| compound | space group | system | method | result |
|---|---|---|---|---|
| Ta2Sn2S7Se | P3m1 | neutral S-on-Sn antisite (site 2 of 2), 48-atom cell, from the pure elements | rVV10 | formation energy E_f 2.38 eV |
| Fe3Si | Fm-3m | Pb substituting for Fe (next to 4 Fe and 4 Si), 1 in 24 | PBEsol+DMFT | largest long-lived d-shell local moment in the paramagnetic state 2.376 μB; largest instantaneous d-shell moment m_inst 2.629 μB |
| BaPdRhGe2 | I-4m2 | indium-for-palladium substitution, sublattice concentration 1/5 | HSE12s | near-Fermi-level density of states (DOS, window half-width ≈ 0.4 eV) 0.497 states/eV per atom |
| CsClF2 | C2/m | neutral fluorine vacancy, 32-atom supercell | r2SCAN | avg. 1NN radial relaxation around the defect (+ outward, − inward) -0.471 Å; largest atomic shift in the host crystal 0.599 Å |
| ordered Si1.5Ge0.5C | P2 | bismuth-for-germanium substitution, sublattice concentration 1/4 | PBEsol | near-Fermi-level density of states (DOS, window half-width ≈ 0.4 eV) 0.099 states/eV per atom |
| ZrNiSi | P4/nmm | (001)-oriented surface, 6.3-Å-thick slab | r2SCAN | nearest-neighbor distance averaged over all atoms 2.497 Å; z_max − z_min of the slab's atomic positions 3.884 Å; minimum distance between any two atoms 2.394 Å |
| ZnAlGaSiAs4 | I-4 | - | r2SCAN | hole effective mass (harmonic mean over directions) 0.220 m0; Hill-averaged shear modulus GH 47.25 GPa; VRH Young's modulus 117.3 GPa; mixing enthalpy with respect to I-42m ZnGa2SiAs4 and I-42m ZnAl2SiAs4 1.125 meV per atom; ν_VRH 0.241; longitudinal sound speed in the polycrystalline material 5.491 km s⁻¹ |
| ordered Sr0.5Ca0.5AgAs | P-3m1 | (11-20)-oriented surface, 11.1-Å-thick slab | r2SCAN | surface energy per unit area 0.83 J m-2 |